DFT results

crystal & space group & system & functional & off-center displacement of Cd [Å] \\
\hline
bixbyite In2O3 & Ia-3 & Cd on In's site, C2-symmetric In site, charge -1 & r²SCAN & 0.02 \\